crystal, system, method, remark, result
"Sn-doped InGaZnO4 (R3m, 11.1% of In sites substituted, 1.4×10²¹ cm⁻³)", "gallium and zinc occupying different crystal layers, neutral dopant superlattice, r2SCAN cell parameters of the undoped host, SOC excluded", r²SCAN, not checked against measurements, Fermi level relative to the conduction band minimum 1.334 eV
ZnO:Mo (P6₃mc) with [Mo] = 8.8×10²⁰ cm⁻³ (2.08% of Zn sites), "neutral dopants in a periodic supercell, undoped r2SCAN lattice parameters, without SOC", r²SCAN, not checked against measurements, Fermi energy measured from the bottom of the conduction band for rigid filling of the undoped host bands with as many electrons 1.471 eV; Fermi-level density of states N(EF) for the same number of electrons in rigid host bands 2.6e+21 per eV per cm³
"SiC (polytype 3C, space group F-43m, dopant Te, C-site dopant occupancy 3.12%, concentration 1.5×10²¹ cm⁻³)", "neutral dopants in a periodic supercell, undoped r2SCAN lattice parameters, without SOC", HSE06 on r2SCAN geometries, not checked against measurements, Fermi energy measured from the bottom of the conduction band for rigid filling of the undoped host bands with as many electrons 0.983 eV; Fermi-level density of states N(EF) for the same number of electrons in rigid host bands 5.4e+21 per eV per cm³
3C-SiC (F-43m) with As on 1.56% of the C sites (7.6×10²⁰ cm⁻³), "periodic array of neutral dopants, at the undoped r2SCAN lattice, no spin-orbit coupling", LAK on r2SCAN geometries, not checked against measurements, Fermi energy measured from the bottom of the conduction band for rigid filling of the undoped host bands with as many electrons 0.410 eV; Fermi-level density of states N(EF) for the same number of electrons in rigid host bands 3e+21 per eV per cm³
"Sc-doped InGaZnO4 (R3m, 25% of Zn sites substituted, 3.1×10²¹ cm⁻³)", "gallium and zinc occupying different crystal layers, neutral dopant superlattice, r2SCAN cell parameters of the undoped host, SOC excluded", TASK on r2SCAN geometries, not checked against measurements, Fermi energy measured from the bottom of the conduction band for rigid filling of the undoped host bands with as many electrons 1.899 eV; Fermi-level density of states N(EF) for the same number of electrons in rigid host bands 3.3e+21 per eV per cm³
InP (F-43m) with Se on 6.25% of the P sites (1.2×10²¹ cm⁻³), "periodic array of neutral dopants, at the undoped r2SCAN+rVV10 lattice, no spin-orbit coupling", LAK on r2SCAN geometries, not checked against measurements; the sampled k-points may miss some valleys, Fermi level relative to the conduction band minimum 0.905 eV
"Sb-doped SnO2 (P42/mnm, 6.25% of Sn sites substituted, 1.7×10²¹ cm⁻³)", "neutral dopants in a periodic supercell, undoped r2SCAN lattice parameters, without SOC", LAK on r2SCAN geometries, not checked against measurements, Fermi energy measured from the bottom of the conduction band for rigid filling of the undoped host bands with as many electrons 1.537 eV; Fermi-level density of states N(EF) for the same number of electrons in rigid host bands 2.3e+21 per eV per cm³
"Si-doped InGaZnO4 (R3m, 11.1% of In sites substituted, 1.4×10²¹ cm⁻³)", "gallium and zinc occupying different crystal layers, neutral dopant superlattice, r2SCAN cell parameters of the undoped host, SOC excluded", r²SCAN, not checked against measurements, Fermi energy above the conduction band edge for jellium doping of the pure host to the same electron density 1.344 eV
hexagonal ZnO (P63mc) with In substituting for 6.25% of the Zn atoms (2.6×10²¹ cm⁻³), "neutral dopants in a periodic supercell, undoped r2SCAN lattice parameters, without SOC", LAK on r2SCAN geometries, not checked against measurements, Fermi energy measured from the bottom of the conduction band for rigid filling of the undoped host bands with as many electrons 1.737 eV; Fermi-level density of states N(EF) for the same number of electrons in rigid host bands 3.3e+21 per eV per cm³
F-43m phase of InP with Si-for-In substitution at 6.25% of the In positions (doping level 1.2×10²¹ cm⁻³), "neutral dopant repeated periodically, cell clamped at the dopant-free r2SCAN+rVV10 lattice, SO coupling ignored", r²SCAN, not checked against measurements; the sampled k-points may miss some valleys, Fermi energy above the conduction band edge for jellium doping of the pure host to the same electron density 1.031 eV
Si3Ge (P-4m2) doped with antimony to 3.8×10²⁰ cm⁻³ (3.12% of the germanium sites), "ordered alloy, periodically repeated neutral dopants, lattice constants fixed at the undoped r2SCAN values, no SOC", TASK on r2SCAN geometries, not checked against measurements; the sampled k-points may miss some valleys, Fermi level relative to the conduction band minimum 0.359 eV
crystalline InGaZnO4 (R3m) containing 7.7×10²⁰ cm⁻³ of substitutional F on 1.56% of the O positions, "crystal with Ga and Zn in separate layers, periodic array of neutral dopants, site beside 1 Ga and 3 Zn, at the undoped r2SCAN lattice, site symmetry 3m, no spin-orbit coupling", TASK on r2SCAN geometries, "not checked against measurements; another form is close in energy, and other methods may prefer it", Fermi energy above the conduction band edge for jellium doping of the pure host to the same electron density 0.925 eV
hexagonal ZnO (P63mc) with Hf substituting for 2.78% of the Zn atoms (1.2×10²¹ cm⁻³), "neutral dopants in a periodic supercell, undoped r2SCAN lattice parameters, without SOC", LAK on r2SCAN geometries, not checked against measurements, Fermi energy above the conduction band edge for jellium doping of the pure host to the same electron density 1.653 eV
"In2O3:F (Ia-3, [F] = 9.5×10²⁰ cm⁻³, 2.08% of O sites)", "neutral dopants in a periodic supercell, undoped r2SCAN lattice parameters, without SOC", LAK on r2SCAN geometries, not checked against measurements, Fermi energy above the conduction band edge for jellium doping of the pure host to the same electron density 1.174 eV
beta-Ga2O3 (C2/m) containing 1.6×10²¹ bromine atoms per cubic centimeter in place of 2.78% of its oxygen atoms, "periodic array of neutral dopants, site beside 3 Ga (1 of them tetrahedral), at the undoped r2SCAN lattice, no spin-orbit coupling", TASK on r2SCAN geometries, not checked against measurements; forms that distort the whole host were lower, Fermi energy measured from the bottom of the conduction band for rigid filling of the undoped host bands with as many electrons 1.279 eV; Fermi-level density of states N(EF) for the same number of electrons in rigid host bands 2.4e+21 per eV per cm³
GaN:Ge (P6₃mc) with [Ge] = 9.2×10²⁰ cm⁻³ (2.08% of Ga sites), "neutral dopants in a periodic supercell, undoped r2SCAN lattice parameters, without SOC", r²SCAN, not checked against measurements, Fermi energy measured from the bottom of the conduction band for rigid filling of the undoped host bands with as many electrons 1.173 eV; Fermi-level density of states N(EF) for the same number of electrons in rigid host bands 1.7e+21 per eV per cm³